First-principles data

Task: estimate the DFT-PBE result for a neutral Si vacancy (next to 4 C) in Si4C3Ge in P-4m2 (32-atom cell, from the pure elements) (remark: doubtful: it includes the strain energy of another functional's geometry).
Answer: ΔEf 3.96 eV

Q: What does AM05 give for a neutral F vacancy (next to 1 Fe and 2 Ni) in F4FeNi in Cmmm, orthorhombic (24-atom supercell, referenced to the pure elements)?
A: The ΔEf is 4.36 eV.

Task: estimate the PET-OMat-S (machine-learned potential) result for a neutral Nb antisite on the Ta site in MgNbO6Ta in P42nm, tetragonal (36-atom supercell, referenced to the pure elements).
Answer: ΔEf 1.11 eV

Q: What does DFT (r2SCAN) give for a neutral B vacancy (site 6 of 6) in B2NP in Cm (24-atom cell, from the pure elements) (remark: doubtful: it includes the strain energy of another functional's geometry)?
A: The ΔEf is 2.80 eV.

Q: What does MACE-MPA-0+D3(BJ) (machine-learned potential) give for a neutral W vacancy in S2W in P63/mmc, hexagonal (supercell of 24 atoms, under tungsten-rich conditions)?
A: The ΔEf is 4.76 eV.

Q: What does DFT (r2SCAN) give for a neutral Ge vacancy (8-fold site) in PtNiGeSi in Pm (32-atom cell, from the pure elements) (remark: doubtful: it includes the strain energy of another functional's geometry)?
A: The ΔEf is 1.32 eV.

Task: estimate the DFT-PBEsol result for a neutral C vacancy in CIn in Fm-3m, cubic (supercell of 32 atoms, under indium-rich conditions).
Answer: ΔEf -0.58 eV

Task: estimate the DFT-PBE result for a neutral O vacancy (site 5 of 5) in NbO5Ta in Pm, monoclinic (28-atom supercell, referenced to the pure elements).
Answer: ΔEf 5.71 eV

Task: estimate the DFT (r2SCAN) result for a neutral Ag vacancy in chalcopyrite AgInS2 (32-atom supercell, referenced to the pure elements).
Answer: ΔEf 1.32 eV

Task: estimate the r2SCAN+rVV10 result for a neutral Mo vacancy in MoSi4W in Cmmm, orthorhombic (36-atom supercell, referenced to the pure elements) (remark: doubtful: it includes the strain energy of another functional's geometry).
Answer: ΔEf 3.99 eV

Q: What does SCAN give for a neutral Si vacancy (next to 1 Ge and 3 Si) in GeSi3 in Amm2, orthorhombic (+0.75% biaxial (11-20) strain, 32-atom supercell, Si-rich conditions) (remark: doubtful: it includes the strain energy of another functional's geometry)?
A: The ΔEf is 2.91 eV.

Q: What does PW91 give for a neutral Ti vacancy in δ-NTi (supercell of 32 atoms, under nitrogen-rich conditions) (remark: doubtful: it includes the strain energy of another functional's geometry)?
A: The ΔEf is -0.35 eV.

Task: estimate the vdW-DF result for a neutral Mo antisite on the W site in MoSe2Te2W in P-6m2, hexagonal (-0.75% biaxial strain in the (0001) plane of the ordered structure, 24-atom supercell, referenced to the pure elements) (remark: doubtful: it includes the strain energy of another functional's geometry).
Answer: ΔEf -0.71 eV

Q: What does MACE-MPA-0 (machine-learned potential) give for a neutral Nb antisite on the C site (site 4 of 4) in C4NbTa2V in Pmm2, orthorhombic (32-atom supercell, referenced to the pure elements)?
A: The ΔEf is 4.60 eV.

Q: What does PET-OMat-S (machine-learned potential) give for a neutral Ga antisite on the Zn site in defect chalcopyrite Ga2Te4Zn (35-atom supercell, referenced to the pure elements)?
A: The ΔEf is 0.48 eV.

Task: estimate the optB88-vdW result for a neutral Al vacancy (next to 10 Al and 2 Ni) in Ni2Al5 in C2/m (28-atom cell, Ni-rich) (remark: doubtful: it includes the strain energy of another functional's geometry).
Answer: ΔEf 0.11 eV

Task: estimate the DFT-PBE result for a neutral Ta vacancy in CTa in I4/mmm, tetragonal (-1.6% biaxial (001) strain, 32-atom supercell, C-rich conditions).
Answer: ΔEf 2.51 eV

Q: What does DFT-PBE give for a neutral P vacancy (site 1 of 3) in Al3In2P5 in Cm, monoclinic (30-atom supercell, referenced to the pure elements) (remark: doubtful: it includes the strain energy of another functional's geometry)?
A: The ΔEf is 3.56 eV.

Q: What does DFT (LDA) give for a neutral N vacancy (site 8 of 8) in GeN4Si2 in Pm, monoclinic (28-atom supercell, referenced to the pure elements) (remark: doubtful: it includes the strain energy of another functional's geometry)?
A: The ΔEf is 5.11 eV.

Q: What does SevenNet-l3i5 (machine-learned potential) give for a neutral O vacancy (site 3 of 8) in GeO16Si6Sn in C2, monoclinic (24-atom supercell, referenced to the pure elements)?
A: The ΔEf is 3.79 eV.

Q: What does SevenNet-0 (machine-learned potential) give for a neutral Sb vacancy in Al2PSb in P-4m2 (32-atom cell, from the pure elements)?
A: The ΔEf is 2.02 eV.

Task: estimate the DFT-PBEsol result for a neutral H interstitial defect in Si4TaTi in Amm2, orthorhombic (30-atom supercell, referenced to the pure elements).
Answer: ΔEf 1.27 eV

Q: What does rev-vdW-DF2 give for a neutral Sb vacancy (site 2 of 2) in GeSb2Se4 in R3m (28-atom cell, from the pure elements)?
A: The ΔEf is 1.06 eV.

Task: estimate the DFT (LDA) result for the neutral O self-interstitial in Ba2IrO4 in I4/mmm, tetragonal (35-atom supercell, referenced to the pure elements).
Answer: ΔEf 0.65 eV

Q: What does PET-OMat-S (machine-learned potential) give for a neutral Li vacancy (next to 1 Bi, 10 Li and 3 Sb) in BiLi6Sb in R-3m, rhombohedral (biaxially strained by -0.5% in the (0001) plane ({111} in cubic notation), cell of 32 atoms, elemental reference states)?
A: The ΔEf is 0.79 eV.

Q: What does DFT-PBE give for a neutral N vacancy in CrN in I4/mmm (32-atom cell, Cr-rich)?
A: The ΔEf is 0.33 eV.

Task: estimate the DFT-PBE result for a neutral Ge antisite on the C site in CGe3 in R3m, rhombohedral (supercell of 28 atoms, under germanium-rich conditions).
Answer: ΔEf 0.33 eV

Q: What does DFT-PBEsol give for a neutral Co antisite on the Al site (site 1 of 3) in Al3Co2FeNi2 in I4mm, tetragonal (32-atom supercell, referenced to the pure elements)?
A: The ΔEf is 1.53 eV.

Task: estimate the DFT-PBEsol result for a neutral Sn vacancy in a sheet of SSeSn (+2.4% in-plane biaxial strain, 36-atom supercell, referenced to the pure elements).
Answer: ΔEf 4.67 eV

Task: estimate the optB86b-vdW result for a neutral Ti antisite on the S site (next to 3 Ti) in PtS4Ti in P-3m1, trigonal (24-atom supercell, referenced to the pure elements) (remark: doubtful: it includes the strain energy of another functional's geometry).
Answer: ΔEf 3.14 eV

Q: What does DFT-PBE give for a neutral Al vacancy in ScAl3N4 in Pm-3m (32-atom cell, from the pure elements) (remark: doubtful: it includes the strain energy of another functional's geometry)?
A: The ΔEf is 6.63 eV.

Task: estimate the rSCAN result for a neutral Sb vacancy (site 3 of 4) in Sb4Se3Te3 in P1 (30-atom cell, from the pure elements) (remark: doubtful: it includes the strain energy of another functional's geometry).
Answer: ΔEf 1.00 eV